Computed values

HSE06 ΔSCF on r2SCAN geometries gives an O atom (neighbours Ga at 1.88 Å (which has 3 O), Zn at 2.07 Å (4 O), In at 2.34 Å (6 O), In at 2.39 Å (5 O); 2.88 Å from the defect) at an O vacancy holding one H (charge +1; as H on metal; the missing O was bonded to 1 In and 2 Ga; nearest metals Ga at 1.8 Å, Ga at 2.0 Å, In at 2.5 Å, In at 3.2 Å and Zn at 3.2 Å) in amorphous InGaZnO4 (cooled at 270 K/ps) (remark: not checked against measurements; a learned potential made the glass; includes a lasting rearrangement of the glass; without the cell's charged background, about 0.2 eV higher per unit of positive charge) an oxygen 1s core-level binding energy minus its mean value in the film without defects of 0.48 eV. HSE06 ΔSCF predicts that an O atom (bonded to 3 Hf at 2.04 to 2.11 Å; 4.2 Å from the defect's centre; 1.6 Å into the amorphous HfO2 from the interface) at interstitial H (charge +1; 4.6 Å into the amorphous HfO2 from the interface) in a stack of amorphous HfO2 on amorphous SiO2 (remark: atoms' shifts narrowly missed their lab check; one small model of the interface) has a ΔE_B(O 1s) referenced to the average line position inside the a-HfO2 layer without the defect of 0.79 eV. HSE06 ΔSCF on r2SCAN geometries gives an O atom (neighbours Ga at 1.82 Å (which has 3 O), Ga at 1.89 Å (4 O), Zn at 1.93 Å (3 O); 2.92 Å from the defect) at an O vacancy (charge +2; the missing O was bonded to 2 Ga and 2 Zn; nearest metals Ga at 2.5 Å, Zn at 2.6 Å, Zn at 3.0 Å, Ga at 3.1 Å and Zn at 3.1 Å) in amorphous Ga-Zn oxide (Ga:Zn = 1:1) (remark: not checked against measurements; a learned potential made the glass; without the cell's charged background, about 0.2 eV higher per unit of positive charge) an oxygen 1s core-level binding energy minus its mean value in the film without defects of 1.18 eV. r2SCAN ΔSCF gives an O atom (neighbours In at 2.13 Å (which has 6 O), In at 2.15 Å (5 O), In at 2.18 Å (6 O), In at 2.43 Å (5 O); 3.04 Å from the defect) at an O vacancy (charge +2; the missing O was bonded to 3 In; nearest metals In at 2.1 Å, In at 2.5 Å, In at 3.3 Å, In at 3.4 Å and In at 3.5 Å) in In2O3 with an amorphous structure (remark: not checked against measurements; a learned potential made the glass; includes a lasting rearrangement of the glass; without the cell's charged background, about 0.2 eV higher per unit of positive charge) an oxygen 1s core-level binding energy minus its mean value in the film without defects of 0.35 eV.